## In-Ga-Zn oxide (amorphous, 1:1:2 metal atomic ratio), O atom (bonded to 1 In, 1 Ga and 1 Zn; 3.53 Å from the defect) at an O vacancy (charge 0; the missing O was bonded to 2 In and 2 Zn; nearest metals Zn at 1.7 Å, In at 1.8 Å, In at 2.5 Å, Zn at 2.6 Å and Zn at 3.5 Å)
DFT-r2SCAN results
remark: not checked against measurements; a learned potential made the glass; with the core hole its sign may differ
O 1s binding energy shift in the initial-state approximation, relative to the O mean in the pristine film: -0.26 eV
defect-induced initial-state shift in the O 1s binding energy of the same atom: -0.07 eV

## amorphous In-Zn oxide (In:Zn = 1:5), O atom (bonded to 2 In and 2 Zn; 3.45 Å from the defect) at interstitial H (charge +1; as a hydroxyl; nearest metals Zn at 2.5 Å, Zn at 2.5 Å, Zn at 2.6 Å, Zn at 2.7 Å and Zn at 2.8 Å)
DFT-r2SCAN results
remark: not checked against measurements; a learned potential made the glass; includes a lasting rearrangement of the glass; without the cell's charged background, about 0.2 eV higher per unit of positive charge; with the core hole its sign may differ
O 1s binding energy shift in the initial-state approximation, relative to the O mean in the pristine film: 0.57 eV
defect-induced initial-state shift in the O 1s binding energy of the same atom: 0.26 eV

## In-Ga-Zn oxide (amorphous, 1:3:2 metal atomic ratio), O atom (bonded to 1 In, 2 Ga and 1 Zn; 3.11 Å from the defect) at interstitial H (charge -1; as a hydroxyl; nearest metals Ga at 2.3 Å, Zn at 2.6 Å, Ga at 2.7 Å, Zn at 2.9 Å and Zn at 3.3 Å)
DFT-r2SCAN results
remark: not checked against measurements; a learned potential made the glass; metals trap two of the electrons, and in HSE06 such forms are almost never as stable as charge +1; without the cell's charged background, about 0.2 eV higher per unit of positive charge; with the core hole its sign may differ
O 1s binding energy shift in the initial-state approximation, relative to the O mean in the pristine film: 0.26 eV
defect-induced initial-state shift in the O 1s binding energy of the same atom: 0.17 eV

## amorphous In-Zn oxide (In:Zn = 5:1), O atom (bonded to 3 In and 1 Zn; 3.12 Å from the defect) at an O vacancy (charge 0; the missing O was bonded to 3 In; nearest metals In at 1.9 Å, In at 2.5 Å, In at 2.5 Å, In at 3.1 Å and In at 3.3 Å)
DFT-r2SCAN results
remark: not checked against measurements; a learned potential made the glass; it may ionize in a larger cell; with the core hole its sign may differ
O 1s binding energy shift in the initial-state approximation, relative to the O mean in the pristine film: -0.21 eV
defect-induced initial-state shift in the O 1s binding energy of the same atom: 0.06 eV

## amorphous In-Ga-O with In:Ga = 3:1, O atom (neighbours In at 2.07 Å (which has 6 O), In at 2.15 Å (6 O), In at 2.26 Å (6 O)), defect-free, quenched sample 2
DFT-r2SCAN results
remark: not checked against measurements; a learned potential made the glass
O 1s binding energy shift in the initial-state approximation, relative to the O mean in the pristine film: -0.49 eV

## amorphous In-Ga-Zn oxide (In:Ga:Zn = 4:1:1), O atom (bonded to 3 In and 1 Zn; 2.58 Å from the defect) at an O vacancy holding one H (charge -1; as H on metal; the missing O was bonded to 3 In and 1 Zn; nearest metals Zn at 1.6 Å, In at 2.1 Å, In at 2.2 Å, In at 3.6 Å and In at 3.7 Å)
DFT-r2SCAN results
remark: not checked against measurements; a learned potential made the glass; it may ionize in a larger cell; metals trap two of the electrons, and in HSE06 such forms are almost never as stable as charge +1; includes a lasting rearrangement of the glass; without the cell's charged background, about 0.2 eV higher per unit of positive charge; with the core hole its sign may differ
O 1s binding energy shift in the initial-state approximation, relative to the O mean in the pristine film: 0.42 eV
defect-induced initial-state shift in the O 1s binding energy of the same atom: 0.24 eV

## In-Ga-Zn oxide (amorphous, 1:1:4 metal atomic ratio), O atom (bonded to 2 In and 1 Zn; 2.84 Å from the defect) at an O vacancy holding two H (charge +2; as one H on metal and a hydroxyl; the missing O was bonded to 1 In and 3 Zn; nearest metals Zn at 1.9 Å, Zn at 2.0 Å, Zn at 2.4 Å, In at 2.6 Å and Ga at 3.1 Å)
DFT-r2SCAN results
remark: not checked against measurements; a learned potential made the glass; without the cell's charged background, about 0.2 eV higher per unit of positive charge; with the core hole its sign may differ
O 1s binding energy shift in the initial-state approximation, relative to the O mean in the pristine film: 0.19 eV
defect-induced initial-state shift in the O 1s binding energy of the same atom: 0.15 eV

## In-Ga-Zn oxide (amorphous, 2:2:1 metal atomic ratio), O atom (bonded to 3 In; to 3 In and 1 Zn without the defect; 3.21 Å from the defect) at interstitial H (charge +1; as a hydroxyl; nearest metals Zn at 2.5 Å, Zn at 2.7 Å, Ga at 2.8 Å, In at 2.8 Å and In at 2.9 Å)
DFT-r2SCAN results
remark: not checked against measurements; a learned potential made the glass; without the cell's charged background, about 0.2 eV higher per unit of positive charge; with the core hole its sign may differ
O 1s binding energy shift in the initial-state approximation, relative to the O mean in the pristine film: -0.33 eV
defect-induced initial-state shift in the O 1s binding energy of the same atom: 0.24 eV

## In-Ga-Zn oxide (amorphous, 3:1:1 metal atomic ratio), O atom (bonded to 2 In and 2 Ga; 3.56 Å from the defect) at an O vacancy holding one H (charge -1; as H on metal; the missing O was bonded to 3 In; nearest metals In at 1.8 Å, In at 1.9 Å, In at 2.1 Å, Ga at 3.5 Å and In at 3.7 Å)
DFT-r2SCAN results
remark: not checked against measurements; a learned potential made the glass; it may ionize in a larger cell; metals trap two of the electrons, and in HSE06 such forms are almost never as stable as charge +1; without the cell's charged background, about 0.2 eV higher per unit of positive charge; with the core hole its sign may differ
O 1s binding energy shift in the initial-state approximation, relative to the O mean in the pristine film: 0.30 eV
defect-induced initial-state shift in the O 1s binding energy of the same atom: -0.06 eV

## amorphous InGaZnO4, O atom (bonded to 3 In and 1 Zn; 2.66 Å from the defect) at interstitial H (charge -1; as H on metal; nearest metals Zn at 1.7 Å, In at 1.9 Å, Zn at 2.6 Å, Zn at 3.4 Å and Ga at 3.4 Å)
DFT-r2SCAN results
remark: not checked against measurements; a learned potential made the glass; usually not the lowest form at this charge; without the cell's charged background, about 0.2 eV higher per unit of positive charge; with the core hole its sign may differ
O 1s binding energy shift in the initial-state approximation, relative to the O mean in the pristine film: 0.13 eV
defect-induced initial-state shift in the O 1s binding energy of the same atom: 0.04 eV

## amorphous In-Zn-O with In:Zn = 1:2, O atom (bonded to 3 In and 2 Zn; 3.59 Å from the defect) at interstitial H (charge -1; as H on metal; nearest metals Zn at 1.6 Å, In at 2.3 Å, In at 2.5 Å, Zn at 2.8 Å and In at 3.1 Å)
DFT-r2SCAN results
remark: not checked against measurements; a learned potential made the glass; the structure isn't a minimum in HSE06; usually not the lowest form at this charge; includes a lasting rearrangement of the glass; without the cell's charged background, about 0.2 eV higher per unit of positive charge; with the core hole its sign may differ
O 1s binding energy shift in the initial-state approximation, relative to the O mean in the pristine film: -0.56 eV
defect-induced initial-state shift in the O 1s binding energy of the same atom: -0.24 eV

## In-Ga-Zn oxide (amorphous, 1:2:1 metal atomic ratio), O atom (bonded to 1 In, 1 Ga and 1 Zn; to 2 Ga and 1 Zn without the defect; 2.63 Å from the defect) at interstitial H (charge -1; as H on metal; nearest metals Zn at 1.7 Å, Ga at 1.9 Å, Zn at 2.6 Å, Ga at 2.9 Å and In at 3.0 Å)
DFT-r2SCAN results
remark: not checked against measurements; a learned potential made the glass; usually not the lowest form at this charge; includes a lasting rearrangement of the glass; without the cell's charged background, about 0.2 eV higher per unit of positive charge; with the core hole its sign may differ
O 1s binding energy shift in the initial-state approximation, relative to the O mean in the pristine film: -0.21 eV
defect-induced initial-state shift in the O 1s binding energy of the same atom: -0.20 eV